Q: What does DFT-r2SCAN give for VRuIrGa (space group F-43m)?
A: The cell length a is 6.020 Å, the mass density is 12.60 g/cm^3, the avg. NN distance r_NN is 2.607 Å and the smallest interatomic separation is 2.607 Å.

Task: estimate the DFT-PBEsol result for a (10-10)-oriented film of Hf2Si (hafnium silicide) (with a thickness of about 12 Å).
Answer: cell length a 3.681 Å, lattice parameter b 7.225 Å, avg. NN distance r_NN 2.697 Å and thickness between the outermost atoms 10.83 Å

Q: What does DFT-r2SCAN give for a sodium-for-lead substitution (Na(Pb)) (next to 6 Te) in Pb7S2Te5 (space group P-1, triclinic) (1 out of 14)?
A: The cell length a is 4.476 Å, the lattice parameter b is 10.04 Å, the c lattice constant is 11.01 Å, the average nearest-neighbor distance at the 6-coordinate dopant site is 3.214 Å and the relative change in mean atomic volume is -1.238 %.

Q: What does DFT-HSE06 give for a two-dimensional crystal of HfSeHBr?
A: The cell length a is 3.575 Å and the thickness between the outermost atoms is 3.630 Å.

Q: What does DFT-r2SCAN give for Ga8PAs7 (space group Fmm2, orthorhombic)?
A: The cell length a is 7.976 Å, the lattice parameter b is 15.95 Å and the c lattice constant is 11.28 Å.

Q: What does DFT-r2SCAN give for As substituting for Se in Sr2Fe3O3Se2 (space group Pbam) (1 in 8)?
A: The cell length a is 7.541 Å, the lattice parameter b is 10.30 Å, the c lattice constant is 4.070 Å, the average nearest-neighbor distance at the 4-coordinate dopant site is 2.619 Å and the relative change in mean atomic volume is 0.076 %.

Task: estimate the DFT-r2SCAN result for an arsenic-for-silicon substitution (As(Si)) in Sr2Ir2GaSi (strontium iridium gallium silicide) (space group P4mm, tetragonal) (1 out of 4).
Answer: cell length a 4.238 Å, c lattice constant 7.786 Å, average nearest-neighbor distance at the 4-coordinate dopant site 2.494 Å and relative change in mean atomic volume 0.345 %

Q: What does DFT-HSE06 give for a mercury-for-zinc substitution (Hg(Zn)) in KZnP (potassium zinc phosphide) (space group P-6m2, hexagonal) (x_Hg = 7.14%)?
A: The cell length a is 4.102 Å, the c lattice constant is 5.158 Å, the average nearest-neighbor distance at the 3-coordinate dopant site is 2.503 Å and the relative change in mean atomic volume is 1.025 %.

Task: estimate the DFT-r2SCAN result for intermetallic Hf2V3Mo2 (space group C2/m, monoclinic).
Answer: cell length a 7.728 Å, lattice parameter b 4.466 Å, c lattice constant 7.020 Å, mass density 10.34 g/cm^3, avg. NN distance r_NN 2.661 Å and avg. distance from Hf to its 14 NNs 2.946 Å

Q: What does HSE06+D3 give for ZrBrCl (space group P21/m)?
A: The cell length a is 6.349 Å, the lattice parameter b is 3.379 Å, the c lattice constant is 6.814 Å, the mass density is 4.697 g/cm^3, the avg. NN distance r_NN is 2.650 Å and the ∠(a, c) of the conventional cell is 92.37 deg.

Task: estimate the DFT-r2SCAN result for a copper-for-silicon substitution (Cu(Si)) in Ir2Si (iridium silicide) (space group Pnma, orthorhombic) (x_Cu = 25%).
Answer: cell length a 5.253 Å, lattice parameter b 4.009 Å, c lattice constant 7.636 Å, average nearest-neighbor distance at the 7-coordinate dopant site 2.544 Å and relative change in mean atomic volume -0.353 %

Task: estimate the DFT-r2SCAN result for a cadmium-for-silver substitution (Cd(Ag)) in LaAgOSe (space group P4/nmm, tetragonal) (1 out of 8).
Answer: cell length a 4.137 Å, c lattice constant 9.519 Å, average nearest-neighbor distance at the 8-coordinate dopant site 2.899 Å and relative change in mean atomic volume 1.483 %